Computed values

Within B3LYP-D4/C-PCM, the first intermediate in the aqueous cleavage of the Si-As bond of SiF3-AsH2 (a cluster model of arsenic-doped silicon) by HF (3 further explicit waters, etchant at 1 mol/L, associative path; at this point: adduct) is found to have a r(Si–As_leaving) of 2.374 Å.